Computed values

crystal, space group, functional, result, lab value
NaBiTi2O6, Pmc21, hybrid DFT (HSE06), calculated min. direct gap 3.85 eV, "Na0.5Bi0.5TiO3 (alloy, R3c): optical gap = 3.03 eV (ceramic, direct-gap Tauc extrapolation, UV-visible Tauc plot)"
Mg2AsCl, I-42d, HSE06+D3, calculated min. direct gap 2.49 eV; bandgap calculated with spin–orbit coupling (SOC) 2.20 eV; mass per unit volume 2.64 g/cm3; E_hull (compound itself excluded from the hull) 252 meV/atom, -
cubic MgSc6C2O6, No. 225, r2SCANh, calculated min. direct gap 0.57 eV; mass per unit volume 3.92 g/cm3; E_hull (compound itself excluded from the hull) 38 meV/atom, -
orthorhombic AgScS2, No. 62, hybrid DFT (HSE06), calculated min. direct gap 2.58 eV, -
calcium ferrite-type NaScTiO4, -, hybrid DFT (HSE06), calculated min. direct gap 4.24 eV, -
tetragonal barium cyanamide, -, hybrid DFT (HSE06), calculated min. direct gap 4.03 eV; bandgap calculated with spin–orbit coupling (SOC) 3.86 eV, -
tetragonal KTlInAlTe4, No. 125, hybrid DFT (HSE06), calculated min. direct gap 1.63 eV; bandgap calculated with spin–orbit coupling (SOC) 1.32 eV, -
ilmenite TiSnO3, -, hybrid DFT (HSE06), calculated min. direct gap 2.65 eV, -
rhombohedral La3Sc2Si3O9N3, No. 167, hybrid DFT (HSE06), calculated min. direct gap 2.65 eV; mass per unit volume 5.14 g/cm3, -
rhombohedral GaAlGe2TeSe, No. 160, hybrid DFT (HSE06), calculated min. direct gap 1.29 eV; bandgap calculated with spin–orbit coupling (SOC) 1.20 eV, -
monoclinic SnTeO4F2, No. 14, hybrid DFT (HSE06), calculated min. direct gap 2.66 eV; bandgap calculated with spin–orbit coupling (SOC) 2.67 eV, -
hexagonal RbLi2Sc3O6, No. 194, hybrid DFT (HSE06), calculated min. direct gap 5.99 eV, -